Simulation summary

c-In2O3, tin at the indium position neighboring an oxygen self-interstitial (Sn_In–O_i), charge 0, spin 1/2, on the In site with 6 O at a mean 2.19 Å, about C1 symmetry, nucleus: In with 6 O at 2.11 to 2.22 Å, 2.11 Å from the atom with the most spin; r2SCAN on HSE06 geometries (remark: this charge is never the stable one); CQ(¹¹⁵In) 184 MHz; site spin magnetisation (Voronoi-cell integration) -0.005 electrons